Computed values

Within RPBE on rescaled rev-vdW-DF2 geometries, Ta in place of one Si atom 3.0 Å below the Co/Si-terminated CoSi(100) surface (remark: the same calculation in rev-vdW-DF2 missed its lab check on pure metals; the clean slab may be magnetic) is found to have a substitution energy (Ta taken from solid Ta, Si returned to solid Si) of 1.18 eV.

the aqueous cleavage of the Si-H bond of Si(SiH3)3-H (a cluster model of silicon) by water (helped by ethylenediamine) (3 further explicit waters, etchant at 1 mol/L, associative path) was studied in LC-ωPBE-D3(BJ)/SMD//B3LYP-D4 (remark: this method missed its lab check), where its Gibbs energy of the reactant complex relative to the separated reactants (25 °C) equals 21.4 kJ/mol, its Gibbs energy of the first transition state relative to the separated reactants (Si-O forms, 25 °C) equals 73.2 kJ/mol, its Gibbs energy of the intermediate relative to the separated reactants (adduct, 25 °C) equals 64.4 kJ/mol, its Gibbs energy of the second transition state relative to the separated reactants (Si-H breaks and H transfer, 25 °C) equals 88.8 kJ/mol and its Gibbs energy of the product complex relative to the separated reactants (25 °C) equals -20.9 kJ/mol.

Within r²SCAN+rVV10, FeCp2 adsorbed on bare Cu(111) (coverage 1.14 per nm², intact) (remark: this method missed its lab check) is found to have an adsorption energy (negative if bound) of -0.80 eV.

Within LDA, monoclinic ZrO₂, space group P21/c, doped with strontium (6.25% of cation sites) and containing 3.12% compensating oxygen vacancies (stress-free, one quasi-random Zr30Sr2O62 cell) (remark: not checked against measurements) is found to have an energy relative to the polar Pca21 phase of -3.8 meV per formula unit.

Within harmonic transition-state theory on rev-vdW-DF2, the reaction NH3* + Cl* → NH2* + HCl* on Ir(111) (remark: this method missed its lab check on barriers) is found to have a log10 of the forward rate constant in s⁻¹ (200 °C, per site at unit coverages) of -5.9, a log10 of the forward rate constant in s⁻¹ (300 °C, per site at unit coverages) of -2.7, a log10 of the forward rate constant in s⁻¹ (400 °C, per site at unit coverages) of -0.5 and a log10 of the backward rate constant in s⁻¹ (300 °C, per site at unit coverages) of 8.5.

Within r2SCAN, interstitial F next to interstitial O in diamond cubic Si [Fd-3m] (charge +1, C1 but nearly Cs symmetry, local vibrational mode: the 3rd highest of 3, mainly a stretch of Si-F) is found to have an isotope shift of the harmonic wavenumber (³⁰Si in place of ²⁸Si at a Si 1.61 Å from the defect's O) of -4.9 cm-1.

Within HSE06-D3(BJ)//r²SCAN+rVV10, the reaction Sc* + 3 F* + TMEDA(g) → Sc vacancy + ScF3(TMEDA)(g) (TMEDA = tetramethylethylenediamine) at a top Sc atom (originally bonded to 5 F) on fivefold-coordinated site on ScF₃(100) (1.62 nm² cell) (remark: not checked against measurements; the vacancy's form may be peculiar to r2SCAN+rVV10) is found to have an overall reaction energy per atom removed of 3.58 eV.

Within HSE06 band edges on the r²SCAN+rVV10 line-up, a short-circuited metal-ferroelectric-metal capacitor of P4mm BaTiO₃(001) with NiO₂-terminated LaNiO₃(001) as the metal (17 cation planes thick, ending in BaO, cubic perovskite LaNiO3 strained to fit the film, abrupt single-domain model) (remark: this method missed its lab check; sensitive to spin; a band edge is near the Fermi level in r2SCAN+rVV10, so carriers may spill into the film) is found to have an electron barrier (interface that the polarization points away from) of 2.48 eV, an electron barrier (interface that the polarization points toward) of 1.72 eV, a hole barrier (interface that the polarization points away from) of 0.83 eV and a hole barrier (interface that the polarization points toward) of 1.59 eV.

The carbon-hydrogen pair (C_{O}–Hᵢ) in monoclinic zirconium oxide (in its lowest form at each charge) was studied in r2SCAN (remark: not checked against measurements), where its lowest principal value of the elastic dipole (positive if it expands the crystal) (charge +3, Fermi level at the valence band top) equals 3.3 eV, its middle principal value of the elastic dipole (positive if it expands the crystal) (charge +3, Fermi level at the valence band top) equals 12.1 eV and its highest principal value of the elastic dipole (positive if it expands the crystal) (charge +3, Fermi level at the valence band top) equals 17.3 eV.

Within LDA on r²SCAN+rVV10 geometries, a freestanding (111)-oriented monoclinic Hf₀.₅Zr₀.₅O₂ (P21/c) thin film with a thickness of 5 cation layers (Hf and Zr in alternate planes, with 1 NH3 taken up on each face per 49 Å² cell) (remark: not checked against measurements; sensitive to the arrangement of H) is found to have a magnitude of the difference between its faces' vacuum levels of 0.01 eV.

the gas-phase ligand exchange Pt(acac)2 + BH3 → PtH(acac) + BH2OC(CH3)(CHC(CH3)(O)) (acac: acetylacetonate) was studied in ωB97X-D3(BJ), where its activation entropy at 298 K and 1 bar (from separated reactants, singlet path) equals -145.6 J/(mol K) and its zero-point contribution to the activation enthalpy (from separated reactants, singlet path) equals 12.6 kJ/mol.

Within r2SCAN, H interstitial in low-density amorphous InGaZnO₄ (4.75 g/cm³) (charge +1, as a hydroxyl whose O is bonded to Ga at 1.94 Å, Zn at 2.19 Å, Zn at 2.21 Å, with the next O 1.81 Å from H) (remark: a learned potential made the glass; this method's wavenumbers just missed their lab check) is found to have a harmonic O-H stretch wavenumber of 3276 cm-1, a O-H bond length of 0.989 Å and a Bader charge of H of 0.62 e.

Within CCSD(T)//ωB97X-D3(BJ), gaseous CoCp(CO)2 (name: dicarbonyl(cyclopentadienyl)cobalt) is found to have a vertical ionization energy of 7.90 eV.

Within PBEsol, the B interstitial at the coincidence-lattice interface between Si-terminated CoSi₂(111) and Ti(0001) (one solute atom per 0.86 nm², matched at 7:12 surface cells, rotated by 10.9°, Ti strained by -2.2% and -2.2%) (remark: the same calculation in r2SCAN missed its lab check; an idealized interface, with no sites tried inside the Ti; the partner has distorted; the fracture surfaces are metastable; the interface was relaxed in a higher electronic state; the conductor would break within itself first) is found to have a Rice-Wang change in the work of separation per solute atom (negative if embrittling) (solute on the Ti fracture surface) of -0.36 eV.

Within rev-vdW-DF2//r²SCAN+rVV10, the reaction MoO2Cl2 → MoO2Cl* + Cl* at a full inhibitor layer of hexamethyldisilazane (bound by SiMe3(NHSiMe3) → SiC3H10N* + SiC3H9*; 1.3 per nm²), less one molecule per cell, on clean Mo(110) surface (1.54 nm² cell) (remark: not checked against measurements) is found to have a reaction energy (from the separated reactants to the adsorbed products) of -5.09 eV.

Within B2GP-PLYP-D3(BJ)//ωB97X-D3(BJ), the gas-phase dissociative electron attachment e⁻ + CH2C≡CH → CH2C⁻ + CH (parent molecule: propargyl radical) (remark: not checked against measurements) is found to have a thermochemical threshold energy at 0 K of 6.31 eV.

The reaction AlCl2* + F* + HCl(g) → AlCl3* + HF(g) at a top Al atom (originally bonded to 3 O and 3 F) on F-terminated α-Al₂O₃(0001) (15.3 F/nm²) (1.37 nm² cell) was studied in HSE06-D3(BJ)//r²SCAN+rVV10 (remark: not checked against measurements; a state may be metastable), where its reaction energy of the ligand's uptake equals 1.20 eV.

Within r²SCAN with HSE06 band edges, substitutional zirconium on the gallium site (ZrGa) in corundum-type gallia (in the growth that favours it most, with chemical potentials relative to the elements of -4.57 eV for Zr and -0.17 eV for Ga) (remark: not checked against measurements) is found to have a formation energy with Fermi level at valence band top (charge +1) of -2.41 eV and a formation energy with Fermi level in mid gap of -0.09 eV.

Within PBE0-D3(BJ)//ωB97X-D3(BJ), the gas-phase dissociation SF5Cl → SF5 + Cl (remark: not checked against measurements) is found to have a bond dissociation energy at 0 K of 2.38 eV.

Interstitial oxygen (Oᵢ) in low quartz (silicon dioxide) (charge +1, spin 1/2, about C1 symmetry, nucleus: Si with 4 O at 1.60 to 1.64 Å, 3.92 Å from the atom with the most spin) was studied in PBEsol on HSE06 geometries (remark: the isotropic part lacks core polarization), where its isotropic ²⁹Si hyperfine coupling a equals 0.87 MHz and its axial ²⁹Si hyperfine coupling b (A∥ = a + 2b) equals -0.27 MHz.

Within r2SCAN, normal Al-O bond near the interface of a-Al₂O₃ on a-InGa₃Zn₂O₈ (1.9 Å into the amorphous Al2O3 from interface 1, total charge 0, reaction: Al-O + H2 → Al-H + H-O) (remark: one path at one site in one model; the bonds that change differ from those named; not checked against measurements) is found to have a forward barrier of 0.87 eV.

Within transition-state theory with Eckart tunneling on r²SCAN-D4//ωB97X-D3(BJ), the gas-phase reaction Ru(dmpd)2 + Si(OH)4 → Ru(OSi(OH)3)(dmpd) + Hdmpd (second reactant: a molecular model of a silanol, in a model with no Si-H; surface modeled: silica; Hdmpd: 2,4-dimethyl-1,3-pentadiene, dmpd: 2,4-dimethylpentadienyl) (remark: not checked against measurements; part of the path wasn't followed, so the barrier may be higher) is found to have a log10 of the rate constant in cm³ molecule⁻¹ s⁻¹ (100 °C, high-pressure limit) of -22.1, a log10 of the rate constant in cm³ molecule⁻¹ s⁻¹ (200 °C, high-pressure limit) of -19.4, a log10 of the rate constant in cm³ molecule⁻¹ s⁻¹ (300 °C, high-pressure limit) of -18.6 and a log10 of the rate constant in cm³ molecule⁻¹ s⁻¹ (400 °C, high-pressure limit) of -18.1.

*CH₃OH → *CH₃O + *H on t-MoSi₂(112) (tetragonal phase, Si-terminated) was studied in rev-vdW-DF2 (remark: not checked against measurements), where its reaction energy (each species adsorbed separately) equals -1.33 eV.

Within ωB97X-D3(BJ), gaseous PbI3⁺ (singlet, rearranged, cation of: lead triiodide) is found to have a zero-point energy of 0.045 eV.

an adlayer of SiF on Si-terminated IrSi(011) (axes b < a < c) (1.57 nm² cell) was studied in rev-vdW-DF2 (remark: not checked against measurements), where its mean formation energy per adsorbate (0.6 per nm², against HF(g), SiH4(g) and H2(g)) equals -2.17 eV, its mean formation energy per adsorbate (2.5 per nm², against HF(g), SiH4(g) and H2(g)) equals -2.44 eV, its mean formation energy per adsorbate (5.1 per nm², against HF(g), SiH4(g) and H2(g)) equals -2.35 eV, its mean formation energy per adsorbate (5.7 per nm², against HF(g), SiH4(g) and H2(g)) equals -2.23 eV, its mean formation energy per adsorbate (6.4 per nm², against HF(g), SiH4(g) and H2(g)) equals -2.12 eV and its mean formation energy per adsorbate (7.6 per nm², against HF(g), SiH4(g) and H2(g)) equals -1.94 eV.

Within r²SCAN+rVV10 with PBEsol's Born charges and ε∞, an anatase TiO₂ supercell of 16 formula units with 2 Ti replaced by Al and 1 O vacancy (one quasi-random cell, stress-free, space group P1, the ideal anatase cell's axes a ≤ b, single domain at 0 K and fixed strain) (remark: this method missed its lab check) is found to have a permittivity between fields of ±1 MV/cm (along b) of 41.6, a polarization induced by 1 MV/cm (along b, in the stiffer sense) of 3.57 μC/cm², an energy density stored at 1 MV/cm (along b, in the stiffer sense) of 1.78 J/cm³, a polarization induced by 1 MV/cm (along b, in the softer sense) of 3.61 μC/cm² and an energy density stored at 1 MV/cm (along b, in the softer sense) of 1.81 J/cm³.

Within r²SCAN+rVV10, the ligand transfer F* + AlCl(CH3)2 → CH3* + AlFCl(CH3), which hands CH3 to a top Hf atom (originally bonded to 5 F and 3 O; already with 2 CH3 in place of as many F) on F-covered monoclinic HfO₂(1̄11), 18.3 F atoms/nm² (1.31 nm² cell) (remark: the starting surface has a lower form; the surface is metastable, as it has a lower form) is found to have a zero-point correction to the activation barrier (from the adsorbed state) of 0.02 eV, a zero-point correction to the transition-state energy (relative to the separated reactants) of 0.07 eV and a zero-point correction to the adsorption energy before reaction of 0.05 eV.

Interstitial Ta in monoclinic As2Se3 [P21/c] was studied in r²SCAN+rVV10 with HSE06 band edges (remark: a lower state may be missing; spin-orbit coupling matters here, and is left out; less sure for a partly filled d or f shell), where its transition level above valence band (+1/-1) equals 1.13 eV and its transition level below conduction band (+1/-1) equals 0.87 eV.

Within LDA on r²SCAN geometries, the (111) intrinsic stacking fault in cubic GaP (gallium(III) phosphide) [F4̄3m] (under 2% compressive biaxial strain in the plane) is found to have a step in an electron's potential energy across the fault (going towards the cation face) of -0.027 eV.

Within r2SCAN, an ordered alloy formed by replacing 1 out of every 6 Al atoms with B in AlN (aluminum nitride) [P6₃mc] (wurtzite structure, neutral Al5BN6 cell of symmetry P31m, in tension along [0001], other stresses relaxed) (remark: not checked against measurements; earlier instabilities weren't tested; the crystal gives way abruptly) is found to have an ideal tensile strength (first peak of the true stress) of 28.1 GPa and an engineering tensile strain at the peak stress of 8.8 %.

the gas-phase dissociative ionization e⁻ + FeCp(CO) → Fe(CO)⁺ + Cp + 2 e⁻ was studied in PBE0-D3(BJ)//ωB97X-D3(BJ) (remark: not checked against measurements), where its thermochemical threshold energy at 0 K equals 10.64 eV.

Within r2SCAN, an O atom (bonded to 2 In, 1 Ga and 1 Zn; 3.90 Å from the defect) at interstitial H (charge -1; as a hydroxyl; nearest metals Zn at 2.5 Å, Ga at 2.5 Å, Zn at 2.5 Å, In at 2.6 Å and In at 2.8 Å) in amorphous In-Ga-Zn oxide (In:Ga:Zn = 3:1:1) (remark: not checked against measurements; a learned potential made the glass; it may ionize in a larger cell; metals trap two of the electrons, and in HSE06 such forms are almost never as stable as charge +1; includes a lasting rearrangement of the glass; without the cell's charged background, about 0.2 eV higher per unit of positive charge; with the core hole its sign may differ) is found to have an initial-state O 1s binding-energy shift (relative to its element's mean in the defect-free film) of 0.36 eV and an initial-state O 1s binding-energy shift (relative to the same atom without the defect) of -0.15 eV.